orthorhombic GdPd2Au2 (space group Cmmm, #65); r2SCAN; energy given off on taking up N2: 1.56 eV per molecule; mass that the first step takes up as N2: 1.0 %
LiNdSb2 (space group P4/nmm), species: N2; PBE; energy given off on taking up N2: 0.17 eV per molecule; mass that the first step takes up as N2: 3.5 %